- Ag₂Sc₂TiS₆ (P3̄1m): DFT (r2SCAN) bulk modulus K 68 GPa
- Y₅In₃Al (P6₃/mcm): DFT (r2SCAN) bulk modulus K 59 GPa